Calculated properties

| Compound | System | Functional | Remark | Result |
|---|---|---|---|---|
| gas-phase oxidative addition of CH3OH to CuI to form CuH(CH3O)I | - | ωB97M-V//ωB97X-D3(BJ) | this method missed its lab check on transition metals' reaction enthalpies; a species has a lower, rearranged form; a species is a high-lying triplet, not what would really form | ΔH of reaction at 298 K 236.7 kJ mol⁻¹; reaction Gibbs energy Δ_rG at 100 °C and 1 bar 275.1 kJ mol⁻¹; reaction Gibbs energy Δ_rG at 200 °C and 1 bar 286.0 kJ mol⁻¹; reaction Gibbs energy Δ_rG at 300 °C and 1 bar 296.6 kJ mol⁻¹; reaction Gibbs energy Δ_rG at 400 °C and 1 bar 307.1 kJ mol⁻¹ |
| protonolysis reaction WHF5(g) + H2(g) → WH2F4(g) + HF(g) | - | PBE0-D3(BJ)//ωB97X-D3(BJ) | the same calculation in ωB97M-V missed its lab check on transition metals' reaction enthalpies | ΔH of reaction at 298 K 71.8 kJ mol⁻¹ |
| the gas-phase protolysis GeH2(OH)2 + H2O → GeH(OH)3 + H2 | - | PW6B95-D3(BJ)//ωB97X-D3(BJ) | - | ΔH of reaction at 298 K -39.3 kJ mol⁻¹ |
| exchange reaction WBr5(g) + AlCl3(g) → WBr4Cl(g) + AlBrCl2(g) | - | ωB97M-V//ωB97X-D3(BJ) | not checked against measurements; strong spin-orbit coupling is left out | ΔH of reaction at 298 K 0.5 kJ mol⁻¹; reaction Gibbs energy Δ_rG at 100 °C and 1 bar -3.7 kJ mol⁻¹; reaction Gibbs energy Δ_rG at 200 °C and 1 bar -4.9 kJ mol⁻¹; reaction Gibbs energy Δ_rG at 300 °C and 1 bar -6.2 kJ mol⁻¹; reaction Gibbs energy Δ_rG at 400 °C and 1 bar -7.4 kJ mol⁻¹ |
| gas-phase oxidative addition of GeH4 to Pt(CH3)2(CO) to form PtH(GeH3)(CH3)2(CO) | - | PBE0-D3(BJ)//ωB97X-D3(BJ) | the same calculation in ωB97M-V missed its lab check on transition metals' reaction enthalpies; a species has a lower, rearranged form; the bond is only partly broken in the product | ΔH of reaction at 298 K -77.9 kJ mol⁻¹ |
| protonolysis reaction WO2(CH3O)Cl(g) + CH3OH(g) → WO2(CH3O)2(g) + HCl(g) | - | PBE0-D3(BJ)//ωB97X-D3(BJ) | the same calculation in ωB97M-V missed its lab check on transition metals' reaction enthalpies | ΔH of reaction at 298 K 13.5 kJ mol⁻¹ |
| gas-phase oxidative addition of PH3 to RhCl3 to form RhH(PH2)Cl3 | - | CCSD(T)//ωB97X-D3(BJ) | the same calculation in ωB97M-V missed its lab check on transition metals' reaction enthalpies; a ground state's spin is unsure; a species has a lower, rearranged form; the bond is only partly broken in the product | ΔH of reaction at 298 K -42.2 kJ mol⁻¹ |
| gas-phase oxygen atom transfer reaction Ru(CH2CHCHCH2)(CO)2 + N2O → RuO(CH2CHCHCH2)(CO)2 + N2 | - | r²SCAN-D4//ωB97X-D3(BJ) | the same calculation in ωB97M-V missed its lab check on transition metals' reaction enthalpies | ΔH of reaction at 298 K -101.5 kJ mol⁻¹ |
| the gas-phase abstraction Ti(N(CH3)2)2Cl2 + OH → Ti(CH3NCH2)(N(CH3)2)Cl2 + H2O | - | ωB97M-V//ωB97X-D3(BJ) | this method missed its lab check on transition metals' reaction enthalpies | ΔH of reaction at 298 K -183.6 kJ mol⁻¹; reaction Gibbs energy Δ_rG at 100 °C and 1 bar -188.4 kJ mol⁻¹; reaction Gibbs energy Δ_rG at 200 °C and 1 bar -189.1 kJ mol⁻¹; reaction Gibbs energy Δ_rG at 300 °C and 1 bar -189.7 kJ mol⁻¹; reaction Gibbs energy Δ_rG at 400 °C and 1 bar -190.2 kJ mol⁻¹ |
| protonolysis reaction RuO(OH)F3(g) + H2O(g) → RuO(OH)2F2(g) + HF(g) | - | CCSD(T)//ωB97X-D3(BJ) | the same calculation in ωB97M-V missed its lab check on transition metals' reaction enthalpies | ΔH of reaction at 298 K -37.4 kJ mol⁻¹ |
| gas-phase reaction of MoF5 with Al(N(CH3)2)3 giving Mo(N(CH3)2)F4 and Al(N(CH3)2)2F by ligand exchange | - | ωB97M-V//ωB97X-D3(BJ) | not checked against measurements | ΔH of reaction at 298 K -152.3 kJ mol⁻¹; reaction Gibbs energy Δ_rG at 100 °C and 1 bar -155.2 kJ mol⁻¹; reaction Gibbs energy Δ_rG at 200 °C and 1 bar -156.3 kJ mol⁻¹; reaction Gibbs energy Δ_rG at 300 °C and 1 bar -157.4 kJ mol⁻¹; reaction Gibbs energy Δ_rG at 400 °C and 1 bar -158.7 kJ mol⁻¹ |
| gas-phase oxidative addition of PH3 to Rh(CH2CHCH2)(CO)2 to form RhH(CH2CHCH2)(PH2)(CO)2 | - | PW6B95-D3(BJ)//ωB97X-D3(BJ) | the same calculation in ωB97M-V missed its lab check on transition metals' reaction enthalpies; a species has a lower, rearranged form | ΔH of reaction at 298 K 30.4 kJ mol⁻¹ |
| the gas-phase protolysis Ni(acac)2 + HCOOH → Ni(HCOO)(acac) + Hacac | Hacac: acetylacetone (enol), acac: acetylacetonate | PW6B95-D3(BJ)//ωB97X-D3(BJ) | the same calculation in ωB97M-V missed its lab check on transition metals' reaction enthalpies; a ground state's spin is unsure | ΔH of reaction at 298 K 29.9 kJ mol⁻¹ |
| formation of Al(CH2)(CH3)2 and CHF3 from Al(CH3)3 and CF3 via gas-phase abstraction | - | r²SCAN-D4//ωB97X-D3(BJ) | - | ΔH of reaction at 298 K -26.4 kJ mol⁻¹ |
| gas-phase oxidative addition Mo(EtCp)2 + CH4 → MoH(EtCp)2(CH3) | - | r²SCAN-D4//ωB97X-D3(BJ) | the same calculation in ωB97M-V missed its lab check on transition metals' reaction enthalpies | ΔH of reaction at 298 K -22.6 kJ mol⁻¹ |
| the gas-phase oxidative addition CuCl + HBr → CuHBrCl | - | ωB97M-V//ωB97X-D3(BJ) | this method missed its lab check on transition metals' reaction enthalpies; a species has a lower, rearranged form; a species is a high-lying triplet, not what would really form | ΔH of reaction at 298 K 166.7 kJ mol⁻¹; reaction Gibbs energy Δ_rG at 100 °C and 1 bar 206.2 kJ mol⁻¹; reaction Gibbs energy Δ_rG at 200 °C and 1 bar 216.7 kJ mol⁻¹; reaction Gibbs energy Δ_rG at 300 °C and 1 bar 227.1 kJ mol⁻¹; reaction Gibbs energy Δ_rG at 400 °C and 1 bar 237.4 kJ mol⁻¹ |
| gas-phase reaction Ni(MeCp)2 + HF → Ni(MeCp)F + MeCpH | - | CCSD(T)//PBE0-D3(BJ) | not checked against measurements; the program warned about an electronic state | enthalpy change of the reaction at 298 K 82.4 kJ mol⁻¹ |
| exchange reaction RuH(O)F3(g) + SiH4(g) → RuH2(O)F2(g) + SiH3F(g) | - | PW6B95-D3(BJ)//ωB97X-D3(BJ) | not checked against measurements; a species has a lower, rearranged form | ΔH of reaction at 298 K -158.7 kJ mol⁻¹ |
| protonolysis reaction Ta(NH2)3F2(g) + NH3(g) → Ta(NH2)4F(g) + HF(g) | - | CCSD(T)//ωB97X-D3(BJ) | the same calculation in ωB97M-V missed its lab check on transition metals' reaction enthalpies | ΔH of reaction at 298 K 102.7 kJ mol⁻¹ |
| protonolysis reaction SiBr(OH)3(g) + H2O(g) → Si(OH)4(g) + HBr(g) | - | CCSD(T)//ωB97X-D3(BJ) | - | ΔH of reaction at 298 K -25.4 kJ mol⁻¹ |
| gas-phase reaction of the precursor Rh(C2H4)2(acac) with the co-reactant CH3CH2I, giving Rh(C2H4)2(C2H5)(acac)I by oxidative addition | acac: acetylacetonate | ωB97M-V//ωB97X-D3(BJ) | this method missed its lab check on transition metals' reaction enthalpies | ΔH of reaction at 298 K -15.2 kJ mol⁻¹; reaction Gibbs energy Δ_rG at 100 °C and 1 bar 49.8 kJ mol⁻¹; reaction Gibbs energy Δ_rG at 200 °C and 1 bar 67.3 kJ mol⁻¹; reaction Gibbs energy Δ_rG at 300 °C and 1 bar 84.5 kJ mol⁻¹; reaction Gibbs energy Δ_rG at 400 °C and 1 bar 101.6 kJ mol⁻¹ |
| the gas-phase oxidative addition RhH(PF3)3 + HCl → RhH2Cl(PF3)3 | - | ωB97M-V//ωB97X-D3(BJ) | this method missed its lab check on transition metals' reaction enthalpies | ΔH of reaction at 298 K -62.4 kJ mol⁻¹; reaction Gibbs energy Δ_rG at 100 °C and 1 bar -3.9 kJ mol⁻¹; reaction Gibbs energy Δ_rG at 200 °C and 1 bar 12.3 kJ mol⁻¹; reaction Gibbs energy Δ_rG at 300 °C and 1 bar 28.5 kJ mol⁻¹; reaction Gibbs energy Δ_rG at 400 °C and 1 bar 44.7 kJ mol⁻¹ |
| exchange reaction WO(CH3)F3(g) + Al(CH3)3(g) → WO(CH3)2F2(g) + Al(CH3)2F(g) | - | r²SCAN-D4//ωB97X-D3(BJ) | not checked against measurements | ΔH of reaction at 298 K -49.0 kJ mol⁻¹ |
| gas-phase oxidative addition of SiH2Cl2 to Rh(Me-amd)(CO)2 to give RhH(Me-amd)(SiHCl2)(CO)2 | Me-amd: N,N'-dimethylacetamidinate | PW6B95-D3(BJ)//ωB97X-D3(BJ) | the same calculation in ωB97M-V missed its lab check on transition metals' reaction enthalpies | ΔH of reaction at 298 K -28.7 kJ mol⁻¹ |
| gas-phase ligand exchange Rh(C2H4)2(acac) + SiH3N(CH3)2 → Rh(N(CH3)2)(C2H4)2 + SiH3OC(CH3)(CHC(CH3)(O)) | acac: acetylacetonate | PW6B95-D3(BJ)//ωB97X-D3(BJ) | not checked against measurements | ΔH of reaction at 298 K 150.0 kJ mol⁻¹ |
| protonolysis reaction Mo(CH2CHCH2)4(g) + CH3OH(g) → Mo(CH2CHCH2)3(CH3O)(g) + CH3CHCH2(g) | - | ωB97M-V//ωB97X-D3(BJ) | this method missed its lab check on transition metals' reaction enthalpies | ΔH of reaction at 298 K -15.8 kJ mol⁻¹; reaction Gibbs energy Δ_rG at 100 °C and 1 bar -35.2 kJ mol⁻¹; reaction Gibbs energy Δ_rG at 200 °C and 1 bar -39.9 kJ mol⁻¹; reaction Gibbs energy Δ_rG at 300 °C and 1 bar -44.5 kJ mol⁻¹; reaction Gibbs energy Δ_rG at 400 °C and 1 bar -49.0 kJ mol⁻¹ |
| gas-phase addition Mo((CH3)3CN)2(N(CH3)2)2 + BH3 → MoH(BH2NC(CH3)3)((CH3)3CN)(N(CH3)2)2 | - | PBE0-D3(BJ)//ωB97X-D3(BJ) | not checked against measurements; a species has a lower, rearranged form | ΔH of reaction at 298 K -94.8 kJ mol⁻¹ |
| formation of MoCl4 and GeH3Cl from MoCl5 and GeH3 via gas-phase abstraction | - | CCSD(T)//ωB97X-D3(BJ) | the same calculation in ωB97M-V missed its lab check on transition metals' reaction enthalpies | ΔH of reaction at 298 K -230.0 kJ mol⁻¹ |
| gas-phase protolysis WHCp2Cl + HCl → WCp2Cl2 + H2 | - | PW6B95-D3(BJ)//ωB97X-D3(BJ) | the same calculation in ωB97M-V missed its lab check on transition metals' reaction enthalpies | ΔH of reaction at 298 K -47.3 kJ mol⁻¹ |
| vapor-phase protolysis InCp + HBr → InBr + C5H6 | - | PBE0-D3(BJ)//ωB97X-D3(BJ) | - | ΔH of reaction at 298 K -44.0 kJ mol⁻¹ |
| gas-phase reaction SiH3N(CH3)2 + CH3CH2OH → SiH2(N(CH3)2)(OCH2CH3) + H2 | - | CCSD(T)//ωB97X-D3(BJ) | - | ΔH of reaction at 298 K -106.7 kJ mol⁻¹ |
| protonolysis reaction WOFI3(g) + HI(g) → WOI4(g) + HF(g) | - | ωB97M-V//ωB97X-D3(BJ) | this method missed its lab check on transition metals' reaction enthalpies | ΔH of reaction at 298 K 33.0 kJ mol⁻¹; reaction Gibbs energy Δ_rG at 100 °C and 1 bar 39.8 kJ mol⁻¹; reaction Gibbs energy Δ_rG at 200 °C and 1 bar 42.1 kJ mol⁻¹; reaction Gibbs energy Δ_rG at 300 °C and 1 bar 44.5 kJ mol⁻¹; reaction Gibbs energy Δ_rG at 400 °C and 1 bar 47.0 kJ mol⁻¹ |